Computed values

IrPSb in #14, (010)-oriented surface, 6.2-Å-thick slab by TPSS => electron affinity 4.45 eV
BaCuBi in I41md, (110) surface, 10.0 Å film by WC => electron affinity 2.77 eV